Simulation summary

## one Ni atom on a free-standing trigonal-prismatic (1H) WSe₂ monolayer with two adjacent Se top-bottom pairs missing, where it lands, in a periodic sheet of 77 atoms
HSE06+rVV10 on r²SCAN+rVV10 geometries results
ε_HOMO relative to E_vac on the atom's side: -5.50 eV
lowest unoccupied eigenvalue aligned to the electrostatic vacuum potential on the atom's side: -4.29 eV